DFT results

Task: estimate the HSE06 result for Hf0.75Zr0.25O2 (polar orthorhombic Pca2₁) doped with Al on 6.25% of the cation sublattice and charge-balanced by vacancies on 1.56% of O sites (zero external stress, random alloy modelled by one Hf23Zr7Al2O63 SQS).
Answer: one third of the trace of the static dielectric tensor at fixed strain 23.2, static dielectric tensor component ε_11 at fixed strain, with 1 along the long axis a 19.1, ε_22^S (static) 24.2 and κ along the polar axis c (static, fixed strain) 26.4